DFT results

At the DFT-r2SCAN level, polar orthorhombic (Pca21) HfO2 with Sr on 3.12% of the cation sites and compensating vacancies on 1.56% of the O sites (stress-free, one quasi-random Hf31SrO63 cell) shows a ⟨ε^S⟩, static relative permittivity of 21.8, a long-axis (a) static dielectric constant, strain-clamped of 19.5, an ε_22(0), electronic plus ionic, at fixed strain of 23.1 and an ε_cc(0) at fixed strain, c being the polar axis of 22.7.

According to DFT (LDA), polar Pca2₁ ZrO2 containing Ba on 3.12% of cation sites together with compensating O-site vacancies on 1.56% of O sites ((001) layer biaxially strained by +2%, one Zr31BaO63 quasirandom cell, no configurational averaging) (remark: not checked against measurements) has a ⟨ε^S⟩, static relative permittivity of 27.2, a low-frequency dielectric constant along the growth direction at constant strain of 28.4, a mean high-frequency relative permittivity of 5.46, a long-axis (a) static dielectric constant, strain-clamped of 23.4, an ε_22(0), electronic plus ionic, at fixed strain of 29.8 and an ε_cc(0) at fixed strain, c being the polar axis of 28.4.

At the r2SCAN+rVV10 level, the P21/c monoclinic phase of HfO2 with Al dopants on 6.25% of cation sites and Ta co-dopants on 6.25% (Hf28Al2Ta2O64 SQS supercell, one configuration, matched to the polar phase's (001) plane at 0% biaxial strain, own lowest-energy orientation) (remark: not checked against measurements) shows a ⟨ε^S⟩, static relative permittivity of 18.2, a static permittivity normal to the film at fixed strain, with its long axis along the film's normal and its twofold axis in the film's plane of 15.3, a mean high-frequency relative permittivity of 4.62, a smallest principal component of the clamped static dielectric tensor of 15.0, an intermediate principal static dielectric constant (strain-clamped) of 19.7 and a greatest principal value of the static relative permittivity tensor at zero strain change of 20.0.

At the DFT (LDA) level, tetragonal (P42/nmc) HfO2 with In on 6.25% of the cation sites and compensating vacancies on 1.56% of the O sites (stress-free, one quasi-random Hf30In2O63 cell) (remark: the same calculation in r2SCAN+rVV10 missed its lab check; the tetragonal cell is distorted, and is tetragonal only on average) shows a ⟨ε^S⟩, static relative permittivity of 30.1, a smallest principal component of the clamped static dielectric tensor of 20.5, an intermediate principal static dielectric constant (strain-clamped) of 33.0 and a greatest principal value of the static relative permittivity tensor at zero strain change of 36.9.

According to DFT-PBEsol, anatase-type TiO2 with 2 substitutional N and 1 vacancy, all on the O sublattice, per 8-formula-unit cell (lowest-energy config. found, stress = 0, SG C2/m, ideal anatase axes, a ≤ b, single domain, const. strain, T = 0 K) (remark: the same calculation in r2SCAN+rVV10 missed its lab check) has a Tr(ε_static)/3 of 47.0, a total (electronic + ionic) dielectric constant along a of 35.1, a static dielectric constant along b of 82.4 and an ε_c(0) of 23.5.

At the DFT (LDA) level, La/F co-substituted tetragonal Hf0.5Zr0.5O2 of space group P42/nmc, with La on 3.12% of cation sites and F on 1.56% of anion sites (unstressed, disorder represented by a single Zr16Hf15LaO63F quasirandom cell) (remark: the same calculation in r2SCAN+rVV10 missed its lab check; functionals disagree widely) shows a ⟨ε^S⟩, static relative permittivity of 46.7, a smallest principal component of the clamped static dielectric tensor of 20.4, an intermediate principal static dielectric constant (strain-clamped) of 58.5 and a greatest principal value of the static relative permittivity tensor at zero strain change of 61.1.

According to DFT-HSE06, tetragonal (P42/nmc) HfO2 with Sc on 6.25% of the cation sites and Nb on 6.25% of the cation sites (stress-free, one quasi-random Hf28Sc2Nb2O64 cell) (remark: the same calculation in r2SCAN+rVV10 missed its lab check; the tetragonal cell is distorted, and is tetragonal only on average; the cell is held, and may deform if free; linear only in small fields; functionals disagree widely) has a ⟨ε^S⟩, static relative permittivity of 29.6, a smallest principal component of the clamped static dielectric tensor of 17.5, an intermediate principal static dielectric constant (strain-clamped) of 22.7 and a greatest principal value of the static relative permittivity tensor at zero strain change of 48.6.

At the DFT (LDA) level, polar Pca2₁ HfO2 containing Gd on 6.25% of cation sites together with compensating O-site vacancies on 1.56% of O sites ((111) layer biaxially strained by +2%, one Hf30Gd2O63 quasirandom cell, no configurational averaging) (remark: not checked against measurements) shows a ⟨ε^S⟩, static relative permittivity of 24.2, a low-frequency dielectric constant along the growth direction at constant strain of 23.0, a mean high-frequency relative permittivity of 5.09, a long-axis (a) static dielectric constant, strain-clamped of 20.6, an ε_22(0), electronic plus ionic, at fixed strain of 25.9 and an ε_cc(0) at fixed strain, c being the polar axis of 26.3.

At the r2SCAN+rVV10 level, charge-compensated Gd/Ge co-doped polar orthorhombic Hf0.5Zr0.5O2 (Pca2_1) with Gd on 12.5% and Ge on 6.25% of cation sites and vacancies on 3.12% of O sites (unstressed, disorder represented by a single Hf13Zr13Gd4Ge2O62 quasirandom cell) shows a ⟨ε^S⟩, static relative permittivity of 23.6, a long-axis (a) static dielectric constant, strain-clamped of 20.7, an ε_22(0), electronic plus ionic, at fixed strain of 24.6 and an ε_cc(0) at fixed strain, c being the polar axis of 25.5.

According to DFT (LDA), monoclinic (P21/c) Hf0.5Zr0.5O2 with Ti on 6.25% of the cation sites (clamped to the polar phase's (001) plane at -1% biaxial strain, in its own lowest orientation, one quasi-random Hf15Zr15Ti2O64 cell) (remark: not checked against measurements) has a ⟨ε^S⟩, static relative permittivity of 19.0, a static permittivity normal to the film at fixed strain, with its long axis along the film's normal and its twofold axis in the film's plane of 15.6, a mean high-frequency relative permittivity of 5.31, a smallest principal component of the clamped static dielectric tensor of 15.3, an intermediate principal static dielectric constant (strain-clamped) of 20.2 and a greatest principal value of the static relative permittivity tensor at zero strain change of 21.5.

At the DFT-PBEsol level, charge-compensated Y/Ce co-doped polar orthorhombic ZrO2 (Pca2_1) with Y on 12.5% and Ce on 6.25% of cation sites and vacancies on 3.12% of O sites (unstressed, disorder represented by a single Zr26Y4Ce2O62 quasirandom cell) (remark: the polar phase is strongly distorted) shows a ⟨ε^S⟩, static relative permittivity of 30.9, a long-axis (a) static dielectric constant, strain-clamped of 24.4, an ε_22(0), electronic plus ionic, at fixed strain of 29.9 and an ε_cc(0) at fixed strain, c being the polar axis of 38.5.

According to DFT-PBEsol, silicon-doped HfO2, monoclinic P21/c polymorph, 6.25% cation-site doping (Hf30Si2O64 SQS supercell, one configuration, matched to the polar phase's (001) plane at -3% biaxial strain, own lowest-energy orientation) (remark: not checked against measurements) has a ⟨ε^S⟩, static relative permittivity of 17.9, a static permittivity normal to the film at fixed strain, with its long axis along the film's normal and its twofold axis in the film's plane of 15.4, a mean high-frequency relative permittivity of 4.94, a smallest principal component of the clamped static dielectric tensor of 15.1, an intermediate principal static dielectric constant (strain-clamped) of 18.8 and a greatest principal value of the static relative permittivity tensor at zero strain change of 19.9.

At the r2SCAN+rVV10 with PBEsol's Born charges and ε∞ level, the rutile modification of TiO2 ((101) film at -2% biaxial strain, space group P21/c, the ideal rutile cell's axes, single domain at 0 K and fixed strain) (remark: this method missed its lab check; functionals disagree over twofold along one direction; undoped rutile TiO2 comes out much too soft) shows a Tr(ε_static)/3 of 202, an out-of-plane static dielectric constant of 296, a total (electronic + ionic) dielectric constant along a of 191, a static dielectric constant along b of 161 and an ε_c(0) of 252.

According to r2SCAN+rVV10, tetragonal (P42/nmc) Hf0.5Zr0.5O2 with uncompensated vacancies on 3.12% of the O sites (clamped to the polar phase's (001) plane at 0% biaxial strain, in its own lowest orientation, one quasi-random Hf16Zr16O62 cell) (remark: this method missed its lab check) has a ⟨ε^S⟩, static relative permittivity of 66.3, a clamped static out-of-plane κ for a fourfold axis lying in the film plane of 92.8, a smallest principal component of the clamped static dielectric tensor of 17.8, an intermediate principal static dielectric constant (strain-clamped) of 88.1 and a greatest principal value of the static relative permittivity tensor at zero strain change of 93.0.

At the DFT (LDA) level, Ga- and Ta-codoped o-ZrO2 (Pca2₁), Ga at 6.25% and Ta at 6.25% of the cation sublattice (unstressed, disorder represented by a single Zr28Ga2Ta2O64 quasirandom cell) shows a ⟨ε^S⟩, static relative permittivity of 25.4, a long-axis (a) static dielectric constant, strain-clamped of 21.1, an ε_22(0), electronic plus ionic, at fixed strain of 27.7 and an ε_cc(0) at fixed strain, c being the polar axis of 27.4.

At the DFT (LDA) level, polar orthorhombic (Pca21) ZrO2 with V on 12.5% of the cation sites and N on 6.25% of the anion sites (stress-free, one quasi-random Zr28V4O60N4 cell) (remark: a more distorted form of the stress-free polar phase is lower) shows a ⟨ε^S⟩, static relative permittivity of 31.8, a long-axis (a) static dielectric constant, strain-clamped of 22.2, an ε_22(0), electronic plus ionic, at fixed strain of 35.8 and an ε_cc(0) at fixed strain, c being the polar axis of 37.4.

At the DFT-PBEsol level, rutile TiO2 with 1 Ti replaced by Pb and 2 O by F in a supercell of 8 formula units (Imm2 symmetry, lowest in energy of the configurations tested, zero-stress cell, axes as in ideal rutile (a ≤ b), single domain at constant strain and 0 K) (remark: the same calculation in r2SCAN+rVV10 missed its lab check; undoped rutile TiO2 comes out much too soft) shows a Tr(ε_static)/3 of 36.4, a total (electronic + ionic) dielectric constant along a of 36.5, a static dielectric constant along b of 36.5 and an ε_c(0) of 36.3.

At the DFT (LDA) level, monoclinic P21/c ZrO2 with 6.25% cation-site Y doping and 1.56% of O sites vacant for charge compensation (Zr30Y2O63 SQS supercell, one configuration, matched to the polar phase's (001) plane at -3% biaxial strain, own lowest-energy orientation) (remark: not checked against measurements; the monoclinic phase is strongly distorted) shows a ⟨ε^S⟩, static relative permittivity of 18.3, a static permittivity normal to the film at fixed strain, with its long axis along the film's normal and its twofold axis in the film's plane of 16.2, a mean high-frequency relative permittivity of 5.21, a smallest principal component of the clamped static dielectric tensor of 16.1, an intermediate principal static dielectric constant (strain-clamped) of 18.6 and a greatest principal value of the static relative permittivity tensor at zero strain change of 20.0.

According to r2SCAN+rVV10 with PBEsol's Born charges and ε∞, anatase-type TiO2 with 4 substitutional Ta and 1 vacancy, all on the Ti sublattice, per 16-formula-unit cell (lowest-energy config. found, stress = 0, SG P-4m2, ideal anatase axes, a ≤ b, single domain, const. strain, T = 0 K) (remark: this method missed its lab check; functionals disagree over twofold along one direction; functionals disagree on whether it's polar) has a Tr(ε_static)/3 of 82.6, a total (electronic + ionic) dielectric constant along a of 112, a static dielectric constant along b of 112 and an ε_c(0) of 23.3.

According to DFT-r2SCAN, Mg-doped tetragonal (P42/nmc) Hf0.5Zr0.5O2 with Mg on 3.12% of cation sites and compensating vacancies on 1.56% of O sites (Zr16Hf15MgO63 SQS supercell, one configuration, matched to the polar phase's (111) plane at -2% biaxial strain, own lowest-energy orientation) (remark: the same calculation in r2SCAN+rVV10 missed its lab check; the tetragonal cell is distorted, and is tetragonal only on average) has a ⟨ε^S⟩, static relative permittivity of 32.8, a static κ normal to the film at fixed strain, fourfold axis about 55° off the film normal of 32.5, a smallest principal component of the clamped static dielectric tensor of 18.1, an intermediate principal static dielectric constant (strain-clamped) of 36.8 and a greatest principal value of the static relative permittivity tensor at zero strain change of 43.3.

According to DFT-PBEsol, monoclinic (P21/c) ZrO2 with La on 3.12% of the cation sites, Y on 3.12% of the cation sites and compensating vacancies on 1.56% of the O sites (stress-free, one quasi-random Zr30LaYO63 cell) has a ⟨ε^S⟩, static relative permittivity of 21.0, a smallest principal component of the clamped static dielectric tensor of 17.6, an intermediate principal static dielectric constant (strain-clamped) of 22.0 and a greatest principal value of the static relative permittivity tensor at zero strain change of 23.4.

At the DFT-PBEsol level, polar Pca2₁ ZrO2 containing Sb on 12.5% of cation sites together with compensating O-site vacancies on 3.12% of O sites (unstressed, disorder represented by a single Zr28Sb4O62 quasirandom cell) shows a ⟨ε^S⟩, static relative permittivity of 30.9, a long-axis (a) static dielectric constant, strain-clamped of 25.4, an ε_22(0), electronic plus ionic, at fixed strain of 31.9 and an ε_cc(0) at fixed strain, c being the polar axis of 35.3.

At the r2SCAN+rVV10 level, t-phase ZrO2 (space group P42/nmc) with 6.25 cation% Si (unstressed, disorder represented by a single Zr30Si2O64 quasirandom cell) (remark: this method missed its lab check) shows a ⟨ε^S⟩, static relative permittivity of 41.5, a smallest principal component of the clamped static dielectric tensor of 20.0, an intermediate principal static dielectric constant (strain-clamped) of 44.4 and a greatest principal value of the static relative permittivity tensor at zero strain change of 60.2.

At the DFT-HSE06 level, monoclinic (P21/c) ZrO2 with Ca on 9.38% of the cation sites and compensating vacancies on 4.69% of the O sites (stress-free, one quasi-random Zr29Ca3O61 cell) shows a ⟨ε^S⟩, static relative permittivity of 18.8, a smallest principal component of the clamped static dielectric tensor of 16.6, an intermediate principal static dielectric constant (strain-clamped) of 19.3 and a greatest principal value of the static relative permittivity tensor at zero strain change of 20.5.